Simulation summary

[r²SCAN] Ir (Fm-3m), one sulfur atom captured by a single vacancy, S coordinated by 8 Ir: closest S-Ir contact = 2.36 Å, off-center displacement of S from the vacancy at the nearest ideal Ir site = 0.61 Å